Calculated properties

Task: estimate the HSE06 result for V_O + N near the interface of a-HfO2 on a-InGaZn4O7 (1.0 Å into the a-HfO2 from interface 1) (remark: one site in one model).
Answer: net spin magnetic moment in charge state +4 1 μB, d(N–O), shortest bond of the N atom, q = +4 1.269 angstrom, intrinsic atomic orbital charge, N atom, q = +4 0.07 e and Hirshfeld spin on the main spin-bearing atom, N, q = +4 0.46 μB